compound; space group; system; method; remark; result; experimental value
SrSnO3; Imma; -; optB88-vdW+SOC; -; "calculated largest gap near EF 1.936 eV; calculated HOMO-LUMO energy gap ΔEHL 1.936 eV"; SrSnO3 (perovskite, Pnma): optical gap = 4.06 eV
Y2AgCu4Ga3; C222, no. 21; Sn atom occupying a Ga lattice site (SnGa) (4-fold site), 1 of 9 replaced; r2SCAN; -; "unit cell dimension a 5.847 Å; unit cell dimension b 5.857 Å; c-axis length 10.20 Å; mean dopant–neighbour distance over the 4 closest atoms 2.642 Å; relative change in mean atomic volume 1.399 %"; -
CaMg2AsSb; P3m1, no. 156; neutral Mg vacancy (VMg) (7-fold site), 45-atom supercell, referenced to the pure elements; LDA; doubtful: it includes the strain energy of another functional's geometry; formation energy 2.53 eV; -
BeCdHgTe3; Cm; (010) surface, 8.7 Å film; HISS+SOC; -; calculated band gap 2.32 eV; -